An O atom (bonded to 4 In; 3.17 Å from the defect) at an O vacancy (charge +2; the missing O was bonded to 2 In, 1 Ga and 1 Zn; nearest metals Zn at 2.1 Å, In at 2.5 Å, In at 2.5 Å, Ga at 2.7 Å and In at 3.5 Å) in amorphous In-Ga-Zn oxide (In:Ga:Zn = 3:1:1) was studied in HSE06 on r²SCAN geometries (remark: such values missed their lab check; a learned potential made the glass; includes a lasting rearrangement of the glass), where its ¹⁷O C_Q equals -2.30 MHz.
An O atom (bonded to 2 In and 2 Zn; to 2 In and 1 Zn without the defect; 3.87 Å from the defect) at interstitial H (charge -1; as a hydroxyl; nearest metals Ga at 2.5 Å, Zn at 2.7 Å, In at 2.7 Å, Zn at 3.1 Å and In at 3.2 Å) in amorphous In-Ga-Zn oxide (In:Ga:Zn = 4:1:1) was studied in r2SCAN (remark: such values missed their lab check; a learned potential made the glass; it may ionize in a larger cell; metals trap two of the electrons, and in HSE06 such forms are almost never as stable as charge +1), where its ¹⁷O C_Q equals 2.66 MHz and its asymmetry parameter η of the electric field gradient tensor equals 0.50.
Within HSE06 on r²SCAN geometries, an O atom (bonded to 1 In and 2 Ga; 2.75 Å from the defect) at an O vacancy (charge +2; the missing O was bonded to 1 In and 3 Ga; nearest metals Ga at 2.2 Å, In at 2.3 Å, Ga at 2.5 Å, Ga at 2.6 Å and Ga at 3.0 Å) in amorphous In-Ga-Zn oxide (In:Ga:Zn = 1:3:2) (remark: such values missed their lab check; a learned potential made the glass) is found to have a ¹⁷O C_Q of 5.24 MHz.
Within HSE06 on r²SCAN geometries, an O atom (bonded to 2 In and 1 Zn; 3.42 Å from the defect) at an O vacancy holding one H (charge +1; as H on metal; the missing O was bonded to 2 In and 1 Ga; nearest metals Ga at 1.7 Å, In at 2.1 Å, Zn at 3.3 Å, In at 3.4 Å and In at 3.6 Å) in InGaZnO₄ (amorphous, low density, 4.75 g/cm³) (remark: such values missed their lab check; a learned potential made the glass; includes a lasting rearrangement of the glass) is found to have a ¹⁷O C_Q of 4.68 MHz.
An O atom (bonded to 2 In and 2 Zn at 1.93 to 2.20 Å) in amorphous multicomponent oxide with In, Ga and Zn cations in a mole ratio of 4:2:3 (defect-free, melt-quenched sample 6) was studied in r2SCAN (remark: such values missed their lab check; a learned potential made the glass), where its ¹⁷O C_Q equals -1.21 MHz and its asymmetry parameter η of the electric field gradient tensor equals 0.85.
Within HSE06 on r²SCAN geometries, an O atom (bonded to 2 In and 1 Ga at 1.84 to 2.09 Å) in amorphous multicomponent oxide with In, Ga and Zn cations in a mole ratio of 1:1:2 (defect-free, melt-quenched sample 1) (remark: such values missed their lab check; a learned potential made the glass) is found to have a ¹⁷O C_Q of 5.21 MHz.
Within HSE06 on r²SCAN geometries, an O atom (bonded to 3 In and 1 Ga; 3.42 Å from the defect) at an O vacancy (charge +2; the missing O was bonded to 2 In and 2 Zn; nearest metals Zn at 1.9 Å, In at 2.2 Å, In at 2.3 Å, Zn at 2.6 Å and Ga at 3.2 Å) in amorphous In-Ga-Zn oxide (In:Ga:Zn = 5:1:6) (remark: such values missed their lab check; a learned potential made the glass; the sign means little, as η is near 1) is found to have a ¹⁷O C_Q of -1.72 MHz.
Within LAK on r²SCAN geometries, an O atom (bonded to 4 In; 3.00 Å from the defect) at interstitial H (charge +1; as a hydroxyl; nearest metals In at 2.4 Å, In at 2.6 Å, In at 2.7 Å, In at 2.7 Å and Ga at 2.9 Å) in non-crystalline In-Ga oxide of metal composition In:Ga = 2:1 (remark: such values missed their lab check; a learned potential made the glass) is found to have a ¹⁷O C_Q of 2.60 MHz.
Within LAK on r²SCAN geometries, an O atom (bonded to 3 Ga; 3.47 Å from the defect) at interstitial H (charge +1; as a hydroxyl; nearest metals Ga at 2.4 Å, Ga at 2.5 Å, Ga at 2.7 Å, Ga at 3.1 Å and Ga at 3.3 Å) in non-crystalline Ga₂O₃ (remark: such values missed their lab check; a learned potential made the glass; includes a lasting rearrangement of the glass) is found to have a ¹⁷O C_Q of 6.56 MHz.
An O atom (bonded to 2 In and 2 Zn at 1.99 to 2.24 Å) in non-crystalline In-Zn oxide of metal composition In:Zn = 1:1 (defect-free, melt-quenched sample 2) was studied in LAK on r²SCAN geometries (remark: such values missed their lab check; a learned potential made the glass), where its ¹⁷O C_Q equals -1.39 MHz.
An O atom (bonded to 4 In; 3.50 Å from the defect) at interstitial H (charge -1; as H on metal; nearest metals In at 1.8 Å, In at 2.0 Å, In at 2.5 Å, In at 3.3 Å and In at 3.7 Å) in non-crystalline In₂O₃ was studied in HSE06 on r²SCAN geometries (remark: such values missed their lab check; a learned potential made the glass; usually not the lowest form at this charge; the sign means little, as η is near 1), where its ¹⁷O C_Q equals 2.06 MHz.
Within HSE06 on r²SCAN geometries, an O atom (bonded to 2 In and 1 Ga; 2.85 Å from the defect) at an O vacancy (charge 0; the missing O was bonded to 2 In and 1 Ga; nearest metals Ga at 1.7 Å, In at 1.9 Å, In at 2.0 Å, Ga at 3.7 Å and In at 3.7 Å) in non-crystalline In-Ga oxide of metal composition In:Ga = 1:1 (remark: such values missed their lab check; a learned potential made the glass; the structure isn't a minimum in HSE06) is found to have a ¹⁷O C_Q of 5.57 MHz.